When LiBeZrAu (F-43m, no. 216) is calculated with PBEsol, the volume is 15.0 Å³ per atom. We ran PBEsol on In5Ga (C2/m, no. 12) and found that its energy of formation is 0.02 eV per atom.